Task: estimate the r2SCAN with the coupling to phonons result for V3CoBe3B2 (P-62m) (spin-orbit: if heavy).
Answer: Sommerfeld coefficient γ in r2SCAN, with any correction for spin-orbit coupling 18.71 mJ/(mol K²)

Q: What does r2SCAN with the coupling to phonons give for Pd4Cu2AgH3 (I4mm)?
A: The Sommerfeld coefficient γ in r2SCAN, with any correction for spin-orbit coupling is 7.96 mJ/(mol K²).

Q: What does r2SCAN with the coupling to phonons give for Li3MgB6C6 (P-31m) (spin-orbit: if heavy)?
A: The Sommerfeld coefficient γ in r2SCAN, with any correction for spin-orbit coupling is 16.77 mJ/(mol K²).

Task: estimate the r2SCAN with the coupling to phonons result for Zr5C4N (R-3m).
Answer: Sommerfeld coefficient γ in r2SCAN, with any correction for spin-orbit coupling 5.64 mJ/(mol K²)

Task: estimate the r2SCAN with the coupling to phonons result for Sc3SiS2 (Immm).
Answer: Sommerfeld coefficient γ in r2SCAN, with any correction for spin-orbit coupling 4.98 mJ/(mol K²)

Q: What does r2SCAN with the coupling to phonons give for Mg2B2O (R-3m) (spin-orbit: if heavy)?
A: The Sommerfeld coefficient γ in r2SCAN, with any correction for spin-orbit coupling is 2.58 mJ/(mol K²).

Task: estimate the r2SCAN with the coupling to phonons result for LiSi3B2 (Cm) (spin-orbit: if heavy).
Answer: Sommerfeld coefficient γ in r2SCAN, with any correction for spin-orbit coupling 6.73 mJ/(mol K²)

Q: What does r2SCAN with the coupling to phonons give for Sc4Tc3Ni (Im-3m) (spin-orbit: if heavy)?
A: The Sommerfeld coefficient γ in r2SCAN, with any correction for spin-orbit coupling is 55.81 mJ/(mol K²).

Q: What does r2SCAN with the coupling to phonons give for ScNb2MoC3H (R3m) (spin-orbit: if heavy)?
A: The Sommerfeld coefficient γ in r2SCAN, with any correction for spin-orbit coupling is 12.63 mJ/(mol K²).

Q: What does r2SCAN with the coupling to phonons give for SrMg2Ag4 (I4/mmm)?
A: The Sommerfeld coefficient γ in r2SCAN, with any correction for spin-orbit coupling is 8.29 mJ/(mol K²).

Task: estimate the r2SCAN with the coupling to phonons result for LiPdH3 (R-3c) (spin-orbit: if heavy).
Answer: Sommerfeld coefficient γ in r2SCAN, with any correction for spin-orbit coupling 1.93 mJ/(mol K²)

Task: estimate the r2SCAN with the coupling to phonons result for Zr3BN (Cmcm).
Answer: Sommerfeld coefficient γ in r2SCAN, with any correction for spin-orbit coupling 9.09 mJ/(mol K²)

Q: What does r2SCAN with the coupling to phonons give for Al3B8 (P6/mmm) (spin-orbit: if heavy)?
A: The Sommerfeld coefficient γ in r2SCAN, with any correction for spin-orbit coupling is 6.38 mJ/(mol K²).

Task: estimate the Eliashberg theory (on r2SCAN's linear response, with PBEsol's spin-orbit correction) result for Sc3Sb2Te (Immm).
Answer: Sommerfeld coefficient γ in r2SCAN, with any correction for spin-orbit coupling 6.37 mJ/(mol K²), superconducting temperature by anisotropic Eliashberg theory in r2SCAN, with any correction for spin-orbit coupling 0.0 K, electron-phonon coupling λ 0.20, superconducting temperature by isotropic Eliashberg theory in r2SCAN, with any correction for spin-orbit coupling 0.0 K, product of λ and the phonons' mean square energy in r2SCAN, with any correction for spin-orbit coupling 83 meV² and logarithmic mean energy of the phonons that couple in r2SCAN, with any correction for spin-orbit coupling 18.0 meV

Q: What does r2SCAN with the coupling to phonons give for ζ-Ti4N3?
A: The Sommerfeld coefficient γ in r2SCAN, with any correction for spin-orbit coupling is 11.27 mJ/(mol K²).

Q: What does r2SCAN with the coupling to phonons give for V3Mo3C5 (Cm) (spin-orbit: if heavy)?
A: The Sommerfeld coefficient γ in r2SCAN, with any correction for spin-orbit coupling is 16.35 mJ/(mol K²).